First-principles data

At the HSE06 level, a Ta dopant on a Gd site in anti-ThCr2Si2-type Gd2BiO2 (Ta doping level: 10%) shows a net spin magnetisation per cell of 63.12 μ_B and a maximum local spin moment of 6.931 μ_B.
At the PBEsol level, a tetragonal Pb3Sn2SeTe4(110) slab [I4/mmm, tetragonal] (6.3 Å thick) shows an ionisation energy of 4.06 eV.
According to PBEsol, orthorhombic ZrSn3O8 [Immm, orthorhombic] has an atomic volume of 12.4 Å³ per atom.
According to LDA+U, trigonal Li2UBr6 [P-31c, trigonal] (remark: not the ground state; doubtful) has an effective mass of electrons of 8.73 m_0.
At the MS-B86bl level, triclinic Sc4Ta2BC3 [P1, triclinic] shows a calculated VBM–CBM gap of 0.00 eV.
At the PBEsol level, triclinic Cs6Pt3CP5 [P1, triclinic] (mid pair) shows a calculated widest band gap in the vicinity of the Fermi level of 0.602 eV and a calculated gap between the highest occupied and lowest unoccupied levels of 0.602 eV.
At the r2SCAN level, a neutral Co vacancy in CrRu2Co [P4/mmm] (32-atom cell) (remark: doubtful) shows a density of states within about 0.4 eV of the Fermi energy of 1.033 states/eV per atom, a spin polarisation of the electronic states near the Fermi level of -13.27 %, a net spin magnetisation per cell of 2.596 μ_B and a maximum local spin moment of 2.757 μ_B.
According to r2SCAN+D3(BJ), the (0001) surface of Pt2AuAg3 [P-3m1] (7.1 Å film) (remark: doubtful) has an E_vac − EF of 4.86 eV.
At the HSE06 level, a Ti dopant on a Zr site (site 3 of 3) in monoclinic HfZr5P6 [C2/m, monoclinic] (on 1 of 15 sublattice sites) shows a density of states within about 0.4 eV of the Fermi energy of 0.437 states/eV per atom.
At the r2SCAN level, tetragonal Ti5In4 [I4/mmm, tetragonal] shows a ΔEf of -0.18 eV per atom.
At the PET-MAD-S 1.6 (machine-learned potential) level, PbCdSn2Se3S [Cm] shows a ΔEf of -0.54 eV per atom.
According to LDA, a vanadium dopant on a Ta site (site 5 of 7) in monoclinic Ta7WC4 [Pm, monoclinic] (on 1 of 14 sublattice sites) (remark: doubtful: it includes the strain energy of another functional's geometry) has a ΔE_sub of 0.39 eV.
According to LDA, a monoclinic Pd8Au3(100) slab [C2/m, monoclinic] (8.5 Å thick) (remark: doubtful: it includes the strain energy of another functional's geometry) has a surface energy per unit area of 2.24 J/m².
According to HSEsol, an orthorhombic Sc2Te3(100) slab [Fddd, orthorhombic] (8.1 Å thick) has an ionisation energy of 5.40 eV.
According to r2SCAN, tetragonal MgCdTe2 [P4/mmm, tetragonal] has a density of states within about 0.4 eV of the Fermi energy of 0.309 states/eV per atom and an E_mix (ref. CdTe and MgTe, both Fm-3m) of 11.09 meV per atom.
According to vdW-DF-cx, the (110) surface of ZrCu2In [Fm-3m] (4.5 Å film) has a density of states within about 0.2 eV of the Fermi energy of 0.711 states/eV per atom.
At the HSE06 level, an orthorhombic FeRh2Al8(001) slab [Immm, orthorhombic] (16.0 Å thick) (remark: not the ground state; doubtful: it includes the strain energy of another functional's geometry) shows a surface energy per unit area of 1.85 J/m².
At the HSE06 level, a neutral Ne interstitial in In2STe2 [Fdd2] (30-atom cell) shows a greatest distance moved by any host atom of 0.290 angstrom.
According to r2SCAN, a Pd dopant on a Ni site (site 2 of 2) in rhombohedral MgNi2SbO6 [R3, rhombohedral] (on 1 of 8 sublattice sites) has a density of states within about 0.4 eV of the Fermi energy of 0.150 states/eV per atom, a spin polarisation of the electronic states near the Fermi level of 95.86 %, a net spin magnetisation per cell of 12 μ_B and a maximum local spin moment of 1.495 μ_B.
According to HSE06, a monoclinic Ba3IrO6(010) slab [C2/m, monoclinic] (12.0 Å thick) (remark: not the ground state) has a calculated VBM–CBM gap of 1.67 eV.
According to r2SCAN, a P dopant on a S site (site 3 of 3) in orthorhombic Pb6S5Se [Pmmm, orthorhombic] (on 1 of 10 sublattice sites) has a ΔE_sub of 2.03 eV.
At the r2SCAN level, a neutral vacant Cd site (site 2 of 2) in tetragonal Mg3Cd3Zn2Se8 [P-4, tetragonal] (calculated in a cell of 32 atoms) (remark: doubtful: the moment doesn't fit the electron count, so bands are partly filled on this k-mesh) shows a net spin magnetisation per cell of 1.841 μ_B and a maximum local spin moment of 0.281 μ_B.
At the PBEsol level, the (100) surface of LaCuAlSi2 [I-4m2] (6.1 Å film) shows a surface energy per unit area of 1.25 J/m².
At the PBEsol level, a rhombohedral Ge3C(11-20) slab [R-3m, rhombohedral] (9.1 Å thick) shows a density of states within about 0.2 eV of the Fermi energy of 0.335 states/eV per atom.
At the r2SCAN+D4 level, a S dopant on a Br site in tetragonal Fr2LuAgBr6 [I4/mmm, tetragonal] (on 1 of 18 sublattice sites) shows a net spin magnetisation per cell of 1 μ_B and a maximum local spin moment of 0.557 μ_B.
According to r2SCAN, a trigonal Ru3Ir2Ni(11-20) slab [P3m1, trigonal] (5.4 Å thick) has an E_vac − EF of 4.68 eV.
According to BEEF-vdW, a tetragonal Sr4PbSe5(100) slab [I4/m, tetragonal] (4.9 Å thick) has an ionisation energy of 4.47 eV.
At the r2SCAN+D3(BJ) level, a Cu dopant on a Mo site in 2H-MoS2 [P63/mmc, hexagonal] (Cu doping level: 25%) shows a calculated gap between the highest occupied and lowest unoccupied levels of 0.000 eV.
According to r2SCAN+SOC, Sn substituting for Si in ZrCo3Si2 [P6/mmm] (1 in 12) (remark: doubtful: it includes the strain energy of another functional's geometry) has a ΔE_sub of 2.81 eV.
According to HSE06, Sc2Ti2Ni8AlGa3 [Cm] (remark: doubtful: it includes the strain energy of another functional's geometry) has an E_mix (ref. ScTiNi4Al2 and ScTiNi4Ga2, both P-6m2) of -0.779 meV per atom.
At the r2SCAN+SOC level, neutral antisite Y on the Ir sublattice in tetragonal Y2IrIn [P4/mmm, tetragonal] (calculated in a cell of 32 atoms) shows a density of states within about 0.4 eV of the Fermi energy of 0.582 states/eV per atom.
At the PET-OMAD-S (machine-learned potential) level, In2GaAl2As5 [Imm2] shows a polycrystalline shear modulus in the Voigt-Reuss-Hill approximation of 29.58 GPa, an isotropic Young's modulus in the Voigt–Reuss–Hill (VRH) scheme of 76.35 GPa, a Voigt-Reuss-Hill Poisson ratio ν_VRH of 0.290, a Vickers hardness (empirical model) of 4.467 GPa, a longitudinal wave velocity of the polycrystalline aggregate of 4.540 km/s and a polycrystalline shear wave velocity of 2.468 km/s.